Calculated properties

We ran HSE on a C substitutional on O in ZnO (charge 0, spin 1, about C1 symmetry, nucleus: Zn with 3 O at 1.96 to 2.00 Å and 1 C at 2.01 Å, 2.01 Å from the atom with the most spin) (remark: the isotropic part lacks core polarization) and found that its isotropic hyperfine coupling constant of ⁶⁷Zn is 19.1 MHz and its b(⁶⁷Zn) (hyperfine convention A∥ = a + 2b) is 4.74 MHz.